First-principles data

Q: What does HSE06 ΔSCF on r2SCAN+rVV10 geometries give for a Ru atom (in HORu; bonded to O, and to O of the surface) of the adsorbed product of the step O-Ru(C5H5)* + H2O + H2O → O-Ru(OH)* + CpH + H2O (earlier: RuCp2 binds at O-H and loses Cp as CpH) on silanol-terminated SiO2 (α-cristobalite, (101) face) with 4.9 single ≡Si–OH sites per nm² (coverage 0.61 per nm²) (remark: its lab check passed, but had no case like this; its calibration, in a metal, may not carry over; the product may have lower forms; less sure, as electrons probably drifted into a level that the hole pulls down; about the mean of a spin-split line; functionals disagree widely; less sure for a transition metal in a compound)?
A: The Ru 3d5/2 binding energy (referenced to the vacuum level of the adsorbate-free surface, calibrated to one measured line) is 288.79 eV.

Task: estimate the r2SCAN ΔSCF on r2SCAN+rVV10 geometries result for a surface Ru atom (bonded to 9 Ru, and to Hf of the adsorbate; 0.1 Å above the adsorbate-free surface's top heavy atom) beside intact adsorbed Hf(MeCp)2Me(OMe) on clean Ru(0001) (coverage 0.63 per nm²) (remark: its lab check passed, but had no case like this; partly dissociated, with a bond stretched by over 18%; at best metastable, as a reacted form is lower).
Answer: E_B(Ru 3d5/2) (E_F = 0, calibrated to one experimental line) 279.62 eV, ΔBE(Ru 3d5/2) vs. the substrate peak -0.38 eV, Ru 3d5/2 BE shift from the substrate line (initial-state part only) -0.30 eV and screening component of the substrate-referenced ruthenium 3d5/2 binding-energy shift -0.08 eV